First-principles data

| formula | space group | system | theory | result |
|---|---|---|---|---|
| luzonite-type In0.25Ga0.75N | - | - | GGA-PBE | lattice constant a 4.671 Å; density ρ 6.193 g/cc; mean nearest-neighbour distance 2.006 Å |
| orthorhombic Fe9PtPdNi | Amm2 | (100)-plane biaxial strain: -1.5% | GGA-PBEsol | lattice constant a 3.721 Å; unit-cell edge length b 5.046 Å; lattice constant c 15.15 Å; density ρ 10.08 g/cc; mean nearest-neighbour distance 2.462 Å; smallest first-neighbour distance of iron 2.411 Å |
| rhombohedral Cr2AlNbSe6 | R3 | - | GGA-PBEsol | lattice constant a 6.356 Å; lattice constant c 16.80 Å; density ρ 5.912 g/cc; mean nearest-neighbour distance 2.494 Å; smallest first-neighbour distance of selenium 2.474 Å; maximum first-shell Se–neighbour separation r_max 2.632 Å |
| tetragonal EuCu4P2 | P4_2/mnm | - | PBE+U | lattice constant a 7.408 Å; lattice constant c 3.850 Å |